Compound  Space group  Case  Theory  Remark  Result
Ba$_2$La$_5$As$_3$S$_4$  I4/mmm  -  DFT (r2SCAN)  -  density 5.35 g/cm³; energy above competing phases 38 meV/atom; cohesive energy 5.31 eV/atom; states at Fermi level 0.29 per eV per atom
NiSn3As4  I-42m  (114) surface, no spin  r²SCAN+rVV10  -  surface energy 0.71 J/m²
Pb$_7$Bi$_3$Te$_8$  P$\bar{3}$m1  -  DFT (r2SCAN)  -  net moment 0.00 μB per atom
Hf3Zr3Ni2  Amm2  -  DFT (r2SCAN)  -  bulk modulus 115 GPa
LiSc3Sb2Te2  R-3m  -  DFT (r2SCAN)  -  bulk modulus 49 GPa
YBi$_{22}$MoAs$_8$Se$_{24}$  P1  -  r²SCAN+rVV10  -  largest atomic moment 2.05 μB; magnetisation 0.02 T; lead of parallel spins over the best other order 1 meV per magnetic atom
LiCuMgSiO4  C2221  -  hybrid DFT (HSE06)  -  calculated band gap 3.10 eV
(110)-oriented BaCuGe surface  P2$_1$3  -  r²SCAN+rVV10  -  surface energy 0.85 J/m²
CuNb2O6  P21/c  -  r²SCAN+U+rVV10  -  net moment 0.00 μB per atom
Cu3Ga2IrO6  C2/m  -  DFT (r2SCAN)  -  density 7.55 g/cm³; energy above competing phases 54 meV/atom; cohesive energy 4.66 eV/atom
NaZn$_6$TlGe$_8$As$_{16}$  P1  -  DFT (r2SCAN)  -  calculated band gap 0.35 eV
ThCo$_2$Sn  Fm$\bar{3}$m  -  DFT (r2SCAN)  -  density 10.51 g/cm³; energy above competing phases 132 meV/atom; cohesive energy 4.86 eV/atom; states at Fermi level 0.39 per eV per atom
B$_6$O$_3$N$_4$  P31m  -  DFT (r2SCAN)  -  energy of formation -1.81 eV per atom
BaVO$_2$(SeO$_3$)F  Pbca  -  hybrid DFT (HSE06)  -  calculated band gap 4.57 eV
CrO(PO$_4$)  Pnma  -  DFT (r2SCAN)  -  net moment 0.00 μB per atom
(001)-oriented Cu$_2$ZnGeO$_4$ surface  I$\bar{4}$2d  -  DFT (r2SCAN)  -  ionization potential 4.84 eV
RbHfAsSe  Pmmn  -  DFT (r2SCAN)  -  density 5.44 g/cm³; energy above competing phases 31 meV/atom; cohesive energy 4.40 eV/atom; states at Fermi level 0.00 per eV per atom
Li$_4$CaW$_3$O$_{12}$  P2/c  -  DFT (r2SCAN)  -  shear modulus 31 GPa
BiZn$_7$O$_3$F$_{13}$  P$\bar{1}$  -  r²SCAN+rVV10  -  shear modulus 38 GPa; Young's modulus 103 GPa
BaSn3O4  P-62c  -  r²SCANh  -  energy of formation -1.77 eV per atom
ZrRe4Ge2  P42/mnm  -  DFT (r2SCAN)  -  energy of formation -0.21 eV per atom
(11$\bar{1}$)-oriented VSbO$_5$ surface  C2/c  -  DFT (r2SCAN)  may be polar  surface energy 0.94 J/m²
(0001)-oriented Zr$_9$N$_{10}$ surface  P6$_3$/mmc  -  DFT (r2SCAN)  -  surface energy 0.39 J/m²
(10$\bar{2}$)-oriented ordered Hf$_{0.5}$Ti$_{0.5}$Se$_{1.5}$S$_{0.5}$ surface  Pm  -  DFT (r2SCAN)  -  surface energy 0.27 J/m²